First-principles data

According to LAK on r2SCAN geometries, an O atom (bonded to 2 Ga and 1 Zn; 3.60 Å from the defect) at an O vacancy (charge 0; the missing O was bonded to 1 In and 1 Ga; nearest metals Ga at 1.6 Å, In at 1.7 Å, Ga at 2.8 Å, Zn at 3.0 Å and Ga at 3.7 Å) in non-crystalline In–Ga–Zn oxide with [In]:[Ga]:[Zn] = 1:4:1 (remark: such values missed their lab check; a learned potential made the glass) has a quadrupole coupling C_Q of ¹⁷O of -3.56 MHz.